In8Ni2BaO15 [Cmc21]
functional: r2SCAN+U
conduction-band density-of-states effective mass: 0.25 m_0
effective density of states in the conduction band at 300 K: 3.1e+18 per cm³
energy difference from the first conduction band to the next with the same spin: 2.07 eV
mh*: 17 m_0
valence-band density-of-states effective mass: 14 m_0
effective density of states in the valence band at 300 K: 1.3e+21 per cm³

Ta4GaTe6Se2 [Imm2]
functional: r2SCAN+rVV10
conduction-band density-of-states effective mass: 1.0 m_0
effective density of states in the conduction band at 300 K: 2.5e+19 per cm³
energy difference from the first conduction band to the next with the same spin: 0.26 eV
energy separation to the opposite-spin conduction band minimum: 0.02 eV
mh*: 2.9 m_0
valence-band density-of-states effective mass: 2.9 m_0

CrLiK2Cl6 [P-3m1]
functional: r2SCAN+U+rVV10
conduction-band density-of-states effective mass: 7.0 m_0
effective density of states in the conduction band at 300 K: 4.7e+20 per cm³
energy difference from the first conduction band to the next with the same spin: 0.09 eV
mh*: 4.5 m_0
valence-band density-of-states effective mass: 4.1 m_0
effective density of states in the valence band at 300 K: 2.1e+20 per cm³

SnSi7N10 [Pc]
functional: r2SCAN meta-GGA
conduction-band density-of-states effective mass: 0.84 m_0
effective density of states in the conduction band at 300 K: 1.9e+19 per cm³
splitting between the lowest and second-lowest conduction bands: 0.30 eV
mh*: 1.5 m_0
valence-band density-of-states effective mass: 1.5 m_0
effective density of states in the valence band at 300 K: 4.6e+19 per cm³

SrCo3P3O12 [Imma]
functional: r2SCAN+U
conduction-band density-of-states effective mass: 2.9 m_0
effective density of states in the conduction band at 300 K: 1.2e+20 per cm³
energy difference from the first conduction band to the next with the same spin: 0.22 eV
mh*: 4.3 m_0
valence-band density-of-states effective mass: 3.7 m_0
effective density of states in the valence band at 300 K: 1.8e+20 per cm³

RbMgCO3F [P-62m]
functional: r2SCAN meta-GGA
conduction-band density-of-states effective mass: 0.56 m_0
effective density of states in the conduction band at 300 K: 1.1e+19 per cm³
splitting between the lowest and second-lowest conduction bands: 0.75 eV
mh*: 3.4 m_0
valence-band density-of-states effective mass: 6.3 m_0
effective density of states in the valence band at 300 K: 4e+20 per cm³

ZnKRbF4 [I4mm]
functional: r2SCAN meta-GGA
conduction-band density-of-states effective mass: 0.51 m_0
effective density of states in the conduction band at 300 K: 9.1e+18 per cm³
splitting between the lowest and second-lowest conduction bands: 2.81 eV
mh*: 1.5 m_0
valence-band density-of-states effective mass: 3.3 m_0
effective density of states in the valence band at 300 K: 1.5e+20 per cm³

V2Ni3S8 [Pbam]
functional: r2SCAN meta-GGA
conduction-band density-of-states effective mass: 3.2 m_0
effective density of states in the conduction band at 300 K: 1.4e+20 per cm³
splitting between the lowest and second-lowest conduction bands: 0.00 eV
mh*: 2.3 m_0
valence-band density-of-states effective mass: 3.7 m_0
effective density of states in the valence band at 300 K: 1.8e+20 per cm³

Rb2BePo2 [Ibam]
functional: r2SCAN+rVV10
conduction-band density-of-states effective mass: 0.18 m_0
effective density of states in the conduction band at 300 K: 1.9e+18 per cm³
splitting between the lowest and second-lowest conduction bands: 0.99 eV
mh*: 1.5 m_0
valence-band density-of-states effective mass: 1.9 m_0
effective density of states in the valence band at 300 K: 6.7e+19 per cm³

C32H26Mn2N4O10 [P-1]
functional: r2SCAN+rVV10
conduction-band density-of-states effective mass: 3.5 m_0
effective density of states in the conduction band at 300 K: 1.7e+20 per cm³
energy difference from the first conduction band to the next with the same spin: 0.13 eV
energy separation to the opposite-spin conduction band minimum: 0.10 eV
mh*: 18 m_0
valence-band density-of-states effective mass: 6.2 m_0

TlInCr2O8·2H2O [C2/m]
functional: r2SCAN meta-GGA
conduction-band density-of-states effective mass: 14 m_0
effective density of states in the conduction band at 300 K: 1.3e+21 per cm³
splitting between the lowest and second-lowest conduction bands: 0.00 eV
mh*: 2.3 m_0
valence-band density-of-states effective mass: 3.7 m_0
effective density of states in the valence band at 300 K: 1.8e+20 per cm³

Co4Sr3BaO12 [P1]
functional: r2SCAN+U
conduction-band density-of-states effective mass: 10 m_0
effective density of states in the conduction band at 300 K: 8.3e+20 per cm³
energy difference from the first conduction band to the next with the same spin: 0.04 eV
mh*: 7.6 m_0
valence-band density-of-states effective mass: 5.6 m_0
effective density of states in the valence band at 300 K: 3.3e+20 per cm³

AgSb5O13 [Cmcm]
functional: r2SCAN meta-GGA
conduction-band density-of-states effective mass: 0.29 m_0
effective density of states in the conduction band at 300 K: 3.9e+18 per cm³
splitting between the lowest and second-lowest conduction bands: 0.70 eV
mh*: 13 m_0
valence-band density-of-states effective mass: 16 m_0
effective density of states in the valence band at 300 K: 1.6e+21 per cm³

Rb2NaCmF6 [I4/m]
functional: r2SCAN meta-GGA
conduction-band density-of-states effective mass: 19 m_0
effective density of states in the conduction band at 300 K: 2.1e+21 per cm³
energy difference from the first conduction band to the next with the same spin: 0.15 eV
energy separation to the opposite-spin conduction band minimum: 0.02 eV
valence-band density-of-states effective mass: 36 m_0
effective density of states in the valence band at 300 K: 5.5e+21 per cm³

GaScTl2Cl6 [R-3]
functional: r2SCAN+rVV10
conduction-band density-of-states effective mass: 1.1 m_0
effective density of states in the conduction band at 300 K: 3e+19 per cm³
splitting between the lowest and second-lowest conduction bands: 0.26 eV
mh*: 1.3 m_0
valence-band density-of-states effective mass: 2.6 m_0
effective density of states in the valence band at 300 K: 1e+20 per cm³

Y6Ca2RaO12 [P-6]
functional: r2SCAN meta-GGA
conduction-band density-of-states effective mass: 0.96 m_0
effective density of states in the conduction band at 300 K: 2.4e+19 per cm³
splitting between the lowest and second-lowest conduction bands: 0.95 eV
mh*: 6.4 m_0
valence-band density-of-states effective mass: 10 m_0
effective density of states in the valence band at 300 K: 8e+20 per cm³